First-principles data

Task: estimate the DFT (PBEsol) result for MoRu in Pmma, #51.
Answer: density of states within about 0.2 eV of the Fermi level 1.208 states/eV per atom, mean Fermi velocity 3.779 10⁵ m/s, Drude plasma energy (mean over directions) 6.925 eV and resistivity times mean free path, ρλ (mean over directions) 5.219 10⁻¹⁶ Ω m²

Task: estimate the BEEF-vdW result for Rb₂ZnGeSe₄ in I4̄2m, #121 ((100) in-plane biaxial strain of -3%, no out-of-plane cell relaxation).
Answer: theoretical band gap 1.68 eV

Q: What does DFT (PBEsol) give for PdAg in Fd3̄m, #227?
A: The electron-phonon coupling constant λ is 0.109 and the electrons' mean free path at 300 K is 28.82 nm.

Task: estimate the r2SCAN meta-GGA result for FePbF₆ in R3̄, #148.
Answer: energy of formation -2.38 eV per atom

Q: What does AM05 give for Pb4SSe2Te in P4/mmm (-0.5% biaxial strain in the (001) plane)?
A: The volume is 29.1 Å³ per atom.

Task: estimate the LAK result for Pt2MgGa in P4/mmm (remark: doubtful).
Answer: mean Fermi velocity 8.314 10⁵ m/s

Task: estimate the EAM (force field) result for Ta₂TiMo₉ in Immm, #71.
Answer: transverse speed of sound in a polycrystal 3.112 km/s and elastic Debye temperature 410.4 K

Q: What does HSE06+D3(BJ) give for NaTaOCl4 in C2 (-2.4% biaxial strain in the (100) plane, other dimensions held) (remark: without LO-TO splitting)?
A: The top optical phonon is 579 cm⁻¹.